Simulation summary

formula, symmetry, method, real permittivity ε′ at 633 nm, imaginary part of the dielectric function at 633 nm
ScHfNi2, Amm2, r²SCAN, -1.8, 21
CaFe2Ga2C, P4/mmm, r²SCAN, 4.1, 14
NbW8, I4/mmm, r²SCAN, 0.48, 26
Ra2YIrO6, Fm-3m, r²SCAN, 6.0, 0.91
Hf2VRu5B2, P4/mbm, r²SCAN, 14, 34
Sc6SiSe5, C2/m, r²SCAN, 3.0, 4.3
LuZn2, Imma, r²SCAN, -9.2, 12
Zr4Al3, P6/mmm, r²SCAN, -4.3, 26
Mg5Al, P1, r²SCAN, -34, 13
Mg2Ag9Al4, P-3m1, r²SCAN, -6.2, 17
SrCaAu2, P4/mmm, r²SCAN, -4.1, 4.0
YCu9Ga2, I4_1/amd, r²SCAN, -11, 9.5